{"compound": "cubic LuIrZn4", "space_group": "F-43m, cubic", "method": "r2SCAN", "mean atoms-in-molecules (AIM) basin volume for Lu [Å³]": 13.3, "mean atoms-in-molecules (AIM) basin volume for Ir [Å³]": 23.4, "mean atoms-in-molecules (AIM) basin volume for Zn [Å³]": 13.0}
{"compound": "ScMg3Ir8", "space_group": "P3m1", "method": "r2SCAN", "enthalpy of formation [eV atom⁻¹]": -0.47}
{"compound": "orthorhombic Na2AgCdCl5", "space_group": "Cmc2_1, orthorhombic", "method": "r2SCAN+rVV10", "average electron effective mass [m_e]": 0.40}
{"compound": "BaIn2O4", "space_group": "Pnma", "method": "r2SCAN", "bulk modulus [GPa]": 139}
{"compound": "hexagonal Ti3Mn3GeSi2", "space_group": "P-62m, hexagonal", "method": "r2SCAN", "L* (CIELAB colour)": 77, "a* value": 7, "b*": 4, "CIELAB chroma": 9}
{"compound": "monoclinic C4H5AgN2", "space_group": "P2_1/c, monoclinic", "method": "r2SCAN+rVV10", "bulk modulus [GPa]": 24}
{"compound": "C13H9ClOS", "space_group": "P21", "method": "r2SCAN+rVV10", "shortest C–H distance [Å]": 1.08, "shortest C–O distance [Å]": 1.24, "minimum C–C interatomic distance [Å]": 1.35, "shortest C–S distance [Å]": 1.70, "shortest C–Cl distance [Å]": 1.74}
{"compound": "orthorhombic NiSe2O5", "space_group": "Pbcn, orthorhombic", "method": "r2SCAN+U", "spacing between the uppermost valence band and the next one of like spin [eV]": 0.15}
{"compound": "K2H2Se", "space_group": "C2/c", "method": "r2SCAN shifted to the HSE06 gap", "principal refractive index at 589 nm (axis inclined 33° to c)": 1.85, "refractive index along the b axis at 589 nm": 1.90, "RI at 589 nm (vibration direction 54° from a)": 1.91}
{"compound": "PuRh2", "space_group": "Fd-3m", "method": "r2SCAN", "enthalpy of formation [eV atom⁻¹]": -0.62, "observed": "formation enthalpy -180 kJ/mol, or -0.62 eV/atom (298 K, Knudsen effusion mass spectrometry)"}
{"compound": "trigonal VRuRh", "space_group": "P3m1, trigonal", "method": "r2SCAN", "optical absorption per unit volume of a small spherical particle in water between 400 and 700 nm [μm²/μm³]": 5.9, "optical absorption per unit volume of a small spherical particle in water between 700 and 1350 nm [μm²/μm³]": 2.3}
{"compound": "triclinic AgMn(IO3)4", "space_group": "P-1, triclinic", "method": "r2SCAN+rVV10 shifted to the HSE06 gap", "zero-frequency electronic refractive index": 2.08, "high-frequency relative permittivity": 4.32, "refractive index n (λ = 589 nm)": 2.13, "double refraction at long wavelengths": 0.112, "birefringence (λ = 589 nm)": 0.122, "Abbe number": 26}
{"compound": "orthorhombic BaSrSn2Sb", "space_group": "Imm2, orthorhombic", "method": "r2SCAN+rVV10", "interband contribution to ε_2 at 0.5 eV": 7.5, "interband contribution to ε_2 at 0.75 eV": 7.1, "interband contribution to ε_2 at 1 eV": 11, "interband contribution to ε_2 at 1.25 eV": 12, "interband contribution to ε_2 at 1.5 eV": 12, "interband contribution to ε_2 at 2 eV": 13}
{"compound": "trigonal La3BiS2", "space_group": "P-3m1, trigonal", "method": "r2SCAN+rVV10", "L* (CIELAB colour)": 58, "a* value": -2, "b*": -7, "CIELAB chroma": 8}
{"compound": "orthorhombic Ni4Sn", "space_group": "Imma, orthorhombic", "method": "r2SCAN", "enthalpy of formation [eV atom⁻¹]": -0.04}
{"compound": "paradamite (Zn2(AsO4)(OH))", "method": "r2SCAN", "Pugh's ratio B/G": 2.13, "longitudinal acoustic velocity [km/s]": 4.90, "shear wave velocity [km/s]": 2.63, "Debye sound velocity v_D [km/s]": 2.94, "characteristic Debye temperature Θ [K]": 387, "amorphous limit of the lattice thermal conductivity [W/(m K)]": 1.1}
{"compound": "tetragonal CuAlGeS4", "space_group": "I-4, tetragonal", "method": "r2SCAN", "zz component of the S electric-field-gradient tensor in its principal axis system [×10²¹ V/m²]": 13.1, "asymmetry parameter of the electric field gradient at S": 0.76, "magnitude of the S quadrupole coupling constant [MHz]": 22.0, "highest NQR transition frequency for S [MHz]": 12.0}
{"compound": "tetragonal Mn2NbAl", "space_group": "P4/mmm, tetragonal", "method": "r2SCAN", "mean atoms-in-molecules (AIM) basin volume for Mn [Å³]": 15.3, "mean atoms-in-molecules (AIM) basin volume for Nb [Å³]": 16.0, "mean atoms-in-molecules (AIM) basin volume for Al [Å³]": 12.7}
{"compound": "Mn2VSe3", "space_group": "P21/m", "method": "r2SCAN+rVV10", "modulus of rigidity [GPa]": 16.3, "Young modulus [GPa]": 40.8, "Poisson ratio (ν)": 0.25, "D_calc [g cm⁻³]": 5.15, "bulk modulus of elasticity [GPa]": 23.2, "universal anisotropy factor A_U": 2.0}
{"compound": "NaSiON", "space_group": "Pca21", "method": "r2SCAN shifted to the HSE06 gap", "absorption threshold for vertical transitions at α = 1 μm⁻¹ [eV]": 6.69, "calculated absorption onset energy minus bandgap [eV]": 1.05, "absorption threshold for vertical transitions at α = 10 μm⁻¹ [eV]": 7.38, "α at 589 nm (direct transitions only) [per μm]": 0.00, "theoretical maximum power conversion efficiency of a 0.5 μm thick solar cell from direct absorption [%]": 0.0}
{"compound": "orthorhombic CrIr2Al8", "space_group": "Immm, orthorhombic", "method": "r2SCAN", "C11 [GPa]": 310, "C12 [GPa]": 72.6, "C13 [GPa]": 107, "C22 [GPa]": 250, "C23 [GPa]": 88.4, "C33 [GPa]": 221}
{"compound": "TlAg3HfS4", "space_group": "P-43m", "method": "r2SCAN+rVV10", "calculated energy band gap [eV]": 2.22}
{"compound": "Cs2RbMg3H9", "space_group": "R-3m", "method": "r2SCAN", "conduction-band effective mass parallel to the ab plane [m_e]": 0.40, "conduction-band effective mass along c [m_e]": 0.42}
{"compound": "cubic ErCu4Ag", "space_group": "F-43m, cubic", "method": "r2SCAN", "enthalpy of formation [eV atom⁻¹]": -0.26}
{"compound": "tetragonal TiNbPdZn", "space_group": "P4mm, tetragonal", "method": "r2SCAN", "ħω_p [eV]": 3.95, "root mean square (RMS) electron velocity on the Fermi surface [×10⁵ m/s]": 3.44, "bulk resistivity × electron mean free path [×10⁻¹⁶ Ω m²]": 12.7, "lowest Drude plasma frequency [eV]": 3.65, "largest intraband plasma frequency [eV]": 4.09, "ρλ product along the best axis [×10⁻¹⁶ Ω m²]": 10.9}
{"compound": "tetragonal Sr2ZnWO6", "space_group": "I4/m, tetragonal", "method": "r2SCAN", "magnitude of the Zn quadrupole coupling constant [MHz]": 1.87, "highest NQR transition frequency for Zn [MHz]": 0.562, "zz component of the W electric-field-gradient tensor in its principal axis system [×10²¹ V/m²]": 2.62, "asymmetry parameter of the electric field gradient at W": 0.00}
{"compound": "hexagonal SrLa5Sn3", "space_group": "P6_3/mcm, hexagonal", "method": "r2SCAN", "DOS at E_F with SOC [per eV per atom]": 0.55}
{"compound": "triclinic C30H30Cl10N6Pu", "space_group": "P-1, triclinic", "method": "r2SCAN+rVV10", "distance to the convex hull [meV per atom]": 206, "energy of cohesion [eV atom⁻¹]": 4.80, "D_calc [g cm⁻³]": 1.97}
{"compound": "triclinic Cs2Cu(SeO4)2", "space_group": "P-1, triclinic", "method": "r2SCAN shifted to the HSE06 gap", "absorption threshold for vertical transitions at α = 1 μm⁻¹ [eV]": 4.19, "calculated absorption onset energy minus bandgap [eV]": 0.02, "absorption threshold for vertical transitions at α = 10 μm⁻¹ [eV]": 5.17, "α at 589 nm (direct transitions only) [per μm]": 0.00, "theoretical maximum power conversion efficiency of a 0.5 μm thick solar cell from direct absorption [%]": 0.0}
{"compound": "monoclinic Na2Sr2US6", "space_group": "C2/m, monoclinic", "method": "r2SCAN+rVV10 shifted to the HSE06 gap", "calculated absorption onset energy minus bandgap [eV]": 0.41, "absorption threshold for vertical transitions at α = 10 μm⁻¹ [eV]": 2.84, "α at 589 nm (direct transitions only) [per μm]": 0.00, "theoretical maximum power conversion efficiency of a 0.5 μm thick solar cell from direct absorption [%]": 8.8}
{"compound": "rhombohedral Cs2Cu3HfF12", "space_group": "R-3m, rhombohedral", "method": "r2SCAN+U", "Cu spin moment magnitude (with SOC) [Bohr magnetons]": 0.80}
{"compound": "Ba2Mg7", "space_group": "R-3m", "method": "r2SCAN", "interband contribution to ε_2 at 0.5 eV": 92, "interband contribution to ε_2 at 0.75 eV": 51, "interband contribution to ε_2 at 1 eV": 33, "interband contribution to ε_2 at 1.25 eV": 23, "interband contribution to ε_2 at 1.5 eV": 20, "interband contribution to ε_2 at 2 eV": 15}